Simulation summary

[r²SCAN] BaAlGeH (P3m1): maximum phonon frequency = 1390 cm^-1, maximum ω_LO(Γ) = 1380 cm^-1, first moment of the normalized phonon density of states = 381 cm^-1, Debye temperature from the mean phonon frequency = 730 K, max. phononic bandgap width = 514 cm^-1, vibrational zero-point energy = 70.8 meV per atom
[r²SCAN] SrAg2BiF8 (P-1) (remark: has imaginary modes; may be too low, without LO-TO splitting): maximum phonon frequency = 411 cm^-1
[r²SCAN] kappa-aluminum oxide: maximum phonon frequency = 952 cm^-1, maximum ω_LO(Γ) = 952 cm^-1, first moment of the normalized phonon density of states = 495 cm^-1, Debye temperature from the mean phonon frequency = 950 K, max. phononic bandgap width = 0 cm^-1, vibrational zero-point energy = 92.1 meV per atom; vs observed: Al2O3 (phase not stated): Debye temperature = 1040 K (single crystal)
[r2SCAN+rVV10] Mn2SnSe4 (Pnma): maximum phonon frequency = 269 cm^-1, maximum ω_LO(Γ) = 269 cm^-1, first moment of the normalized phonon density of states = 135 cm^-1, Debye temperature from the mean phonon frequency = 259 K, max. phononic bandgap width = 0 cm^-1, vibrational zero-point energy = 25.1 meV per atom
[r2SCAN+rVV10] Ba3LaBiS6 (R-3c): maximum phonon frequency = 297 cm^-1, first moment of the normalized phonon density of states = 144 cm^-1, Debye temperature from the mean phonon frequency = 275 K, max. phononic bandgap width = 0 cm^-1, vibrational zero-point energy = 26.7 meV per atom, specific heat capacity at constant volume c_V (T = 298 K) = 0.275 kJ/(kg K)
[r2SCAN+rVV10] KTlO (C2/m): maximum phonon frequency = 455 cm^-1, maximum ω_LO(Γ) = 455 cm^-1, first moment of the normalized phonon density of states = 168 cm^-1, Debye temperature from the mean phonon frequency = 321 K, max. phononic bandgap width = 64 cm^-1, vibrational zero-point energy = 31.2 meV per atom
[r²SCAN] MnCu7 (Fm-3m): maximum phonon frequency = 275 cm^-1, first moment of the normalized phonon density of states = 168 cm^-1, Debye temperature from the mean phonon frequency = 322 K, max. phononic bandgap width = 0 cm^-1, vibrational zero-point energy = 31.3 meV per atom, specific heat capacity at constant volume c_V (T = 298 K) = 0.376 kJ/(kg K)
[r2SCAN+rVV10] CuInGa4Te8 (P-42m): maximum phonon frequency = 237 cm^-1, maximum ω_LO(Γ) = 237 cm^-1, first moment of the normalized phonon density of states = 123 cm^-1, Debye temperature from the mean phonon frequency = 237 K, max. phononic bandgap width = 6 cm^-1, vibrational zero-point energy = 23.0 meV per atom